{"compound": "MnCoAl4O8", "space_group": "F-43m", "method": "r²SCAN+rVV10", "remark": "not the ground state; doubtful", "reciprocal of the direction-averaged inverse hole effective mass [m₀]": 1.834}
{"compound": "L12 Pd₃Fe", "system": "at 7.5 gigapascals", "method": "PBEsol+DMFT", "largest screened d-shell local moment in the paramagnetic phase [μ_B]": 2.968, "largest instantaneous d-shell moment m_inst [μ_B]": 3.081}
{"compound": "half-Heusler PbPtHf", "method": "LDA", "me* [m₀]": 0.71}
{"compound": "rubidium rhodium hydride (Rb₃RhH₆)", "space_group": "Fm3̄m, #225", "method": "PBEsol", "computed band-gap energy [eV]": 2.97}
{"compound": "CaBi2TiO6", "space_group": "R3", "method": "LAK", "remark": "doubtful: it includes the strain energy of another functional's geometry", "E_form [eV/atom]": -2.36}
{"compound": "Ga4Al3N3As4", "space_group": "Imm2", "system": "+2% biaxial strain in the (010) plane", "method": "r²SCAN", "maximum first-shell bond length around gallium [angstrom]": 2.399, "lattice strain perpendicular to the (010) planes [%]": -1.166}
{"compound": "ZrZnPbAl", "space_group": "Pmmm", "system": "-2.4% biaxial strain in the (001) plane", "method": "optB86b-vdW", "computed band-gap energy [eV]": 0.00}
{"compound": "Si₃P₄", "space_group": "P4̄3m, #215", "system": "lattice fixed to that of Si₃As₄", "method": "PBEsol", "computed band-gap energy [eV]": 0.63}
{"compound": "Mn2CoGa3", "space_group": "P4/mmm", "method": "r²SCAN", "density [g/cc]": 8.068, "average nearest-neighbour interatomic distance [angstrom]": 2.562, "unit-cell edge length a [angstrom]": 2.740, "c [angstrom]": 10.36, "average distance from the Co site to its 12 nearest neighbors [angstrom]": 2.557}
{"compound": "intermetallic Mn₂Fe₂Co₃", "space_group": "Cm, #8", "method": "MEAM (force field)", "minimum optical phonon frequency ω_min at the Γ point (imaginary modes negative) [cm^-1]": 62.15}
{"compound": "intermetallic Ni₅Cu", "space_group": "P6̄m2, #187", "system": "+1.5% biaxial strain parallel to (0001)", "method": "vdW-DF2", "net magnetization [Bohr magnetons per atom]": 0.43}
{"compound": "Cs2Ca2AsSb", "space_group": "P4mm", "system": "on the lattice of Cs2Sr2AsSb", "method": "PBEsol", "computed band-gap energy [eV]": 1.21}